Calculated properties

* monoclinic PbBaO2 (#14): r²SCAN electron effective mass mn* (density of states) 1.0 m0, electron effective density of states (Nc) at room temperature 2.6e+19 cm⁻³, gap to the next-higher conduction band 0.50 eV, hole mass 0.77 m0, valence-band density-of-states effective mass 1.8 m0, NV (300 K) 6e+19 cm⁻³
* C3H8CuN2O4 (P21/c): r2SCAN+rVV10 electron effective mass mn* (density of states) 18 m0, electron effective density of states (Nc) at room temperature 1.9e+21 cm⁻³, gap to the next-higher conduction band in the same spin channel 0.00 eV, hole mass 20 m0, hole effective mass parallel to the layers 29 m0, valence-band density-of-states effective mass 13 m0
* TlSc(SeO4)2 (C2/m): r²SCAN electron effective mass mn* (density of states) 1.2 m0, electron effective density of states (Nc) at room temperature 3.4e+19 cm⁻³, gap to the next-higher conduction band 0.99 eV, hole mass 3.7 m0, valence-band density-of-states effective mass 5.0 m0, NV (300 K) 2.8e+20 cm⁻³
* monoclinic WScBa2O6 (#12): r2SCAN+U electron effective mass mn* (density of states) 2.5 m0, electron effective density of states (Nc) at room temperature 1e+20 cm⁻³, gap to the next-higher conduction band in the same spin channel 0.04 eV, hole mass 2.3 m0, valence-band density-of-states effective mass 5.2 m0, NV (300 K) 3e+20 cm⁻³
* rhombohedral CrIn2YS6 (#146): r²SCAN electron effective mass mn* (density of states) 4.4 m0, electron effective density of states (Nc) at room temperature 2.3e+20 cm⁻³, gap to the next-higher conduction band in the same spin channel 0.01 eV, hole mass 3.3 m0, valence-band density-of-states effective mass 5.1 m0, NV (300 K) 2.9e+20 cm⁻³
* orthorhombic Gd2FrF7 (#65): r²SCAN electron effective mass mn* (density of states) 42 m0, electron effective density of states (Nc) at room temperature 6.7e+21 cm⁻³, gap to the next-higher conduction band in the same spin channel 0.00 eV, hole mass 16 m0, valence-band density-of-states effective mass 16 m0, NV (300 K) 1.7e+21 cm⁻³
* triclinic Mo4O11 (#1): r2SCAN+U electron effective mass mn* (density of states) 2.7 m0, electron effective density of states (Nc) at room temperature 1.1e+20 cm⁻³, gap to the next-higher conduction band in the same spin channel 0.20 eV, hole mass 1.4 m0, valence-band density-of-states effective mass 3.0 m0, NV (300 K) 1.3e+20 cm⁻³
* monoclinic Ga2MgTe2Se2 (#5): r2SCAN+rVV10 electron effective mass mn* (density of states) 0.50 m0, electron effective density of states (Nc) at room temperature 8.8e+18 cm⁻³, gap to the next-higher conduction band 0.22 eV, hole mass 0.51 m0, valence-band density-of-states effective mass 1.1 m0, NV (300 K) 2.8e+19 cm⁻³